First-principles data

Al1 B1 N2 (P-4m2); GGA-PBEsol; elastic stiffness coefficient c33: 515.7 GPa; elastic stiffness coefficient c44: 212.2 GPa; Hill-averaged Poisson ratio: 0.227; Vickers hardness predicted by an empirical model: 26.92 GPa; polycrystalline longitudinal sound velocity: 12.21 km s⁻¹; polycrystalline shear wave velocity: 7.256 km s⁻¹
layered LiRhO2 (R-3m); PW91; cell volume per atom: 9.8 Å³/atom
hexagonal tungsten carbide, (0001)-plane biaxial strain: +2%; r²SCAN; e-ph resistivity at 300 K (I ∥ ab): 13.53 micro-ohm cm; c-axis ρ_e-ph at 300 K: 18.78 micro-ohm cm; dimensionless electron–phonon coupling λ_el-ph: 0.168; electronic mean free path at T = 300 K: 20.85 nm; vs experiment: unstrained WC (P-6m2): resistivity = 19.2 μΩ cm (printed as conductivity); unstrained WC (WC type, P-6m2): resistivity = 19.2 μΩ cm
B6 Ta1 Zr2 (R-3m); PET-OMAD-S (machine-learned potential); K_0: 230 GPa